Computed values

rev-vdW-DF2 run on solid Cr(C6H5Cl)(CO)3 (C6H5Cl has SMILES Clc1ccccc1), molecular crystal, space group P212121, 4 formula units per primitive cell finished: mean bond length ⟨d(Cr–C)⟩ = 2.089 angstrom, min. intermol. O-H dist. = 2.33 angstrom, minimum intermolecular C–C distance = 3.35 angstrom, min. intermol. O-C dist. = 3.15 angstrom, min. intermol. Cr-C dist. = 4.01 angstrom
HSE run on orthorhombic HfO₂ (hafnia) [Pca2₁], Ti replacing Hf, charge +2, spin 1, about C1 symmetry, nucleus: O with 1 Ti at 2.07 Å, 2 Hf at 2.14 to 2.31 Å and 1 O at 2.24 Å, 2.62 Å from the atom with the most spin (remark: a lower, rearranged state exists; the electron may be partly the host's own) finished: spin-up minus spin-down p occupation in the atom's PAW sphere = 0.450 electrons
HSE run on extra C atom at an interstitial site near the amorphous HfO₂/amorphous In₃GaZn₂O₈ interface, 0.9 Å into the amorphous In3GaZn2O8 from interface 2, bonded to 3 O at charge +4, bonded to 1 In + 2 O at charge +2, Fermi level at the VBM of amorphous In3GaZn2O8, against graphite (remark: one site in one model; includes a wider rearrangement of the stack; not converged with the cell's size; its depth differs with its charge; not checked against measurements) finished: E_f (q = +4) = -8.48 eV
HSE run on regular Si-Si bond with added OH near the interface of Si4O5N2 on Si(001), 1.0 Å into the Si from interface 1 (remark: one site in one model; a lower structure may be missing; the defect moves or rebonds away from this site; not checked against measurements) finished: E_b relative to an isolated OH radical (positive if bound), E_F at the conduction-band minimum of Si = 3.60 eV
ωB97M-V/C-PCM//B3LYP-D4 run on the aqueous cleavage of the Nb-N bond of NbO(OH)2-NHNbO(OH)2 (a cluster model of the oxidised surface of a nitride of Nb) by acid hydrolysis with H3O⁺, 3 further explicit waters, etchant at 1 mol/L, hydrolysis (remark: this method missed its lab check; the change with temperature is unreliable; the metal has fewer neighbors than in many solids, so may react far more easily than its film; the metal may hold too few waters; ωB97M-V's barriers on metals are below measured ones; forms with a further bridge, which can be much lower, were left out) finished: per-bond log10 TST rate (rate in s⁻¹) for 1 M etchant at T = 80 °C = 9.7, per-bond log10 TST rate (rate in s⁻¹) for 1 M etchant at T = 160 °C = 10.5
r2SCAN+rVV10//rev-vdW-DF2 run on Ru(C2H5)Cp(CO)2 adsorbed on Ru(10-15) precovered with 1.8 (Cp) per nm², 1.69 nm² cell (remark: the same calculation in rev-vdW-DF2 missed its lab check on clean surfaces) finished: E_ad (negative = bound) = -3.55 eV
r²SCAN run on a-Ga₂O₃, Ga atom (with a share of the trapped electrons; neighbours O at 1.87, 1.91, 1.96 and 1.99 Å; nearest metal Ga at 2.64 Å; 1.67 Å from the defect) at an O vacancy (charge 0; the missing O was bonded to 3 Ga; nearest metals Ga at 1.7 Å, Ga at 1.7 Å, Ga at 2.1 Å, Ga at 3.1 Å and Ga at 3.2 Å) (remark: a learned potential made the glass) finished: increase in s-electron count within the atomic sphere relative to the same atom without the defect = 0.05
r²SCAN run on cubic Mo (molybdenum) [Im3̄m], pair of Cu atoms, each substituting for Mo,, 108-site supercell, 4.44 Å apart, on lattice sites 4.46 Å apart, sharing 2 host neighbours (remark: this method missed its lab check on indium's pairs in Cu and Ag) finished: E_bind (> 0 attractive, < 0 repulsive) = 0.007 eV
transition-state theory on RPBE with r2SCAN+rVV10's prefactor run on individual Co atom on the (0001) surface of Mg (remark: the same calculation in r2SCAN+rVV10 missed its lab check on barriers; only a scale, as the barrier is under 3 kT) finished: single-path hopping rate in the most favourable direction at 25 °C = 4.7e+11 s⁻¹, single-path hopping rate in the most favourable direction at 100 °C = 6.4e+11 s⁻¹, single-path hopping rate in the most favourable direction at 250 °C = 9.3e+11 s⁻¹, single-path hopping rate in the most favourable direction at 400 °C = 1.1e+12 s⁻¹
RPBE//rev-vdW-DF2 run on Si₃H₈(ads) → SiH₃SiHSiH₃(ads) + H(ads) on iPr-dad-precovered (0.6 nm⁻²) Ni/Si-terminated NiSi(111), 1.54 nm² cell, iPr-dad: 1,4-diisopropyl-1,4-diazabutadiene (remark: not checked against measurements; an adsorbed state may be short-lived) finished: reaction energy for separately adsorbed reactants and products = -1.29 eV
HSE06 on r2SCAN geometries run on amorphous 2:3:1 indium-gallium-zinc oxide, Ga atom (bonded to 4 O; 3.54 Å from the defect) at an O vacancy holding one H (charge -1; as H on metal; the missing O was bonded to 1 In and 2 Ga; nearest metals Ga at 1.7 Å, In at 1.8 Å, Ga at 2.1 Å, Ga at 3.0 Å and Ga at 3.5 Å) (remark: such values missed their lab check; a learned potential made the glass; the structure isn't a minimum in HSE06; metals trap two of the electrons, and in HSE06 such forms are almost never as stable as charge +1; includes a lasting rearrangement of the glass) finished: ⁷¹Ga quadrupolar coupling constant C_Q = -14.5 MHz
HSE06 on r2SCAN geometries run on a-In₂O₃, In atom (bonded to 5 O and 1 H; to 6 O without the defect; 2.20 Å from the defect) at interstitial H (charge -1; as H on metal; nearest metals In at 2.1 Å, In at 2.2 Å, In at 2.4 Å, In at 2.5 Å and In at 3.2 Å) (remark: such values missed their lab check, which had only other elements; a learned potential made the glass; usually not the lowest form at this charge; includes a lasting rearrangement of the glass) finished: quadrupole coupling constant C_Q of ¹¹⁵In = -206 MHz
r²SCAN run on gallium zinc oxide (amorphous, 2 Ga per 1 Zn), H atom (of a hydroxyl; nearest O at 1.000 and 1.60 Å; its O has Ga at 1.90 Å (which has 4 O), Zn at 2.11 Å (5 O), Zn at 2.14 Å (5 O)) at interstitial H (charge +1; as a hydroxyl; nearest metals Ga at 2.3 Å, Zn at 2.4 Å, Ga at 2.5 Å, Ga at 2.5 Å and Zn at 2.6 Å) (remark: such values missed their lab check, which had only other elements; a learned potential made the glass) finished: ²H C_Q = 0.187 MHz, electric-field-gradient (EFG) asymmetry η = 0.13
r²SCAN run on ZrO₂:Ga (Pca2₁, 6.25% cation-site substitution, 1.56% of O sites vacant for charge balance), (111) film at 0% biaxial strain, one quasi-random Zr30Ga2O63 cell, uniform polarization reversal with the polar and spacer layers swapping roles (remark: not checked against measurements) finished: activation barrier for ferroelectric switching = 25.6 meV per formula unit, ΔE(reversed − initial), same dopant site occupancy = 19.4 meV per formula unit, P_sp (half the switching charge along c) = 39.3 μC cm⁻²
GGA-PBEsol run on hydroxylated α-Al₂O₃(0001) slab bearing 15.3 bridging OH per square nanometer of surface, band of the Al-O stretch of OH bonded to two Al (mixed with the symmetric Mo-F stretch of F bonded to Mo; 3 modes per cell) at the reacting site after the step O-H* + MoF6 → O-MoF5* + HF, 1.4 nm² cell (remark: such values missed their lab check in r2SCAN+rVV10; the product may have lower forms; less sure, as it couples to atoms that were held) finished: intensity-weighted band centre (harmonic) = 681 cm⁻¹
r²SCAN run on stack of ZrO₂ (monoclinic, (010) orientation) between TiN(001) electrodes with its oxygen content raised by 5.5 atoms/nm², added F atom (bonded to 1 Ti at 2.05 Å and 1 Zr at 2.21 Å with an angle of 154°; 2.1 Å into the monoclinic ZrO2(010) from the electrode's outer plane) at interstitial F (2.1 Å into the monoclinic ZrO2(010) from the electrode's outer plane) in a stack (remark: one small model of the interface; includes a wider rearrangement of the stack) finished: Bader partial charge q of fluorine (ground state) = -0.78 e, electron gain on the core-hole atom in bands within about 1 eV of the Fermi level = 0.00
rev-vdW-DF2 run on SiF₂(ads) on HfSi(210) (Si-term., b < c < a) finished: zero-point energy change on adsorption (ΔZPE) = 0.04 eV, net Bader charge of the adsorbate = -0.50 e, work function change upon adsorption at one adsorbate per 1.07 nm² = 0.35 eV, wavenumber of the stiffest harmonic adsorbate mode = 831 cm⁻¹
HSE06 ΔSCF on r2SCAN geometries run on beta-silicon nitride, defect pair of Ge replacing Si and Ge replacing Si, charge -2, atom: Ge with 4 N at 1.78 to 1.88 Å, part of the defect (remark: such values missed their lab check) finished: Ge 2p BE shift referenced to the germanium-on-silicon defect with charge 0 = -1.18 eV
r²SCAN run on indium gallium oxide (amorphous, 2 In per 1 Ga), O atom (bonded to 3 In and 1 Ga; 3.35 Å from the defect) at an O vacancy (charge 0; the missing O was bonded to 3 In; nearest metals In at 1.6 Å, In at 1.9 Å, In at 2.3 Å, In at 3.3 Å and In at 3.5 Å) (remark: such values missed their lab check; a learned potential made the glass) finished: ¹⁷O C_Q = -4.06 MHz, electric-field-gradient (EFG) asymmetry η = 0.26
DD-PBE0 on HSE06 geometries run on quartz (silica) [P3₂21], defect pair of S replacing O and Zr replacing Si, charge +3, spin 1/2, about C1 symmetry, nucleus: S with 1 O at 1.58 Å and 1 Si at 2.34 Å, part of the defect and with the most spin finished: site spin magnetisation (Voronoi-cell integration) = 0.749 electrons
optB88-vdW//rev-vdW-DF2 run on MoBr* on Si-terminated Mo₃Si(110) precovered with 17.7 Si*/nm², 1.35 nm² cell (remark: the same calculation in rev-vdW-DF2 missed its lab check on clean surfaces; the surface itself rearranges; an adsorbed state may be short-lived; the search may have missed a lower arrangement of the layer) finished: formation energy, ΔE_form, using solid Mo, HBr gas and H₂ gas as references = -1.32 eV, ΔΔE_ads vs. clean surface (positive = weaker binding) = -0.34 eV
optB86b-vdW run on In₂SSe (GaSe structure) bilayer, layers ordered Se-In-In-S then S-In-In-Se going up, under AbbA BccB → AbbA CaaC sliding, sites lettered from the bottom, anions in capitals (remark: not checked against measurements; sensitive to the choice of valence shells) finished: γ_DW (shear, Frenkel-Kontorova) = 0.707 eV/nm, tensile DW energy (FK model) = 1.177 eV/nm, tensile domain wall width (Frenkel-Kontorova model) = 5.14 nm
RPBE at r2SCAN's lattice run on 4H-SiC [P63mc], S on C's site, 4H polytype, charge +2, C3v symmetry finished: average S–Si bond length over 4 bonds to the defect S = 2.184 angstrom
harmonic transition-state theory on rev-vdW-DF2 run on *AlHF₂ → *AlF₂ + *H on NiAl(100) (Al-terminated) (remark: this method missed its lab check on barriers) finished: base-10 logarithm of the forward reaction rate constant in s⁻¹ at 200 °C = 9.1, base-10 logarithm of the forward reaction rate constant in s⁻¹ at 300 °C = 9.8, base-10 logarithm of the forward reaction rate constant in s⁻¹ at 400 °C = 10.3, log10(k_rev/s⁻¹) at 300 °C, per site at unit coverages = 9.2, log10 of the reactive sticking coefficient at 300 °C = 0.0